First-principles data

When CaTiO3 in P4mm is calculated with GW (G₀W₀@LDA), the calculated E$_{gap}$ is 4.3 eV. As measured, CaTiO3 (Pnma) has a band gap of 3.4 eV (ceramic, approximate). We ran LDA on an atomically thin sheet of GeBi$_2$STe$_3$ (remark: doubtful) and found that its ionization potential (IP) is 5.5 eV. When GeSi7 in Amm2 is calculated with PBEsol, the maximum first-shell bond length around germanium is 2.396 Å. We ran PBE on Nb3V3SnGe in Pmm2 (-0.8% uniaxial strain along [010]) and found that its lattice parameter a is 5.099 Å, its length of lattice vector b is 5.094 Å, its unit-cell parameter c is 5.013 Å, its mass per unit volume is 7.942 g cm⁻³, its mean nearest-neighbour (NN) spacing is 2.527 Å and its min. Sn–1NN distance is 2.829 Å.